According to r²SCAN, YAl₂Si₂ (#164) (remark: without LO-TO splitting) has a top optical phonon of 382 cm⁻¹. At the PET-MAD-S 1.6 (machine-learned potential) level, BaMgF₂I₂ (#8) (remark: without LO-TO splitting) shows a top optical phonon of 455 cm⁻¹. According to PBE+D3(BJ), CuAu-ordered Ga₀.₅Al₀.₅N (remark: without LO-TO splitting) has a top optical phonon of 688 cm⁻¹. At the MACE-MPA-0 (machine-learned potential) level, ThHg2 (P63/mmc) (-1.2% biaxial strain in the (10-10) plane) (remark: without LO-TO splitting) shows a top optical phonon of 129 cm⁻¹. At the PBE+D3(BJ) level, Li₂MgSb (#123) (remark: without LO-TO splitting) shows a top optical phonon of 364 cm⁻¹. At the PBEsol level, a 2D slab of C (uniaxial ΔL/L0 = +2% along the in-plane direction orthogonal to a shortest lattice vector) (remark: without LO-TO splitting) shows a top optical phonon of 1551 cm⁻¹. According to Stillinger-Weber (force field), ordered Cd₀.₅Zn₀.₅S (#156) (remark: without LO-TO splitting) has a top optical phonon of 448 cm⁻¹. According to SevenNet-l3i5 (machine-learned potential), PbCdSb4O12 (P-31m) (remark: without LO-TO splitting) has a top optical phonon of 640 cm⁻¹. According to GFN1-xTB (tight binding), zinc-blende AlP (#216) (biaxially strained by +1.2% in the (110) plane) (remark: without LO-TO splitting) has a top optical phonon of 363 cm⁻¹. When unstrained AlP (F-43m) is measured, the zone-centre TO phonon is 54.6 meV (300 K). At the PBE+D3 level, InTe (#225) (6 GPa) (remark: without LO-TO splitting) shows a top optical phonon of 113 cm⁻¹. According to SevenNet-l3i5 (machine-learned potential), Ru₂PtNi (#123) (remark: without LO-TO splitting) has a top optical phonon of 201 cm⁻¹. According to MACE-MPA-0+D3(BJ) (machine-learned potential), CuAsBr₄ (#12) (0.5 GPa) (remark: without LO-TO splitting) has a top optical phonon of 221 cm⁻¹. According to LDA, a 2D slab of ZrSSe (remark: without LO-TO splitting) has a top optical phonon of 328 cm⁻¹. According to PBE+D3(BJ), V2Mo2O11 (R-3m) (remark: without LO-TO splitting) has a top optical phonon of 992 cm⁻¹. According to PBEsol, GeSi3C4 (P3m1) (+0.75% biaxial strain in the (0001) plane) (remark: without LO-TO splitting) has a top optical phonon of 887 cm⁻¹. At the PET-OMat-S (machine-learned potential) level, Mg2PdZn (P4/mmm) (remark: without LO-TO splitting) shows a top optical phonon of 277 cm⁻¹.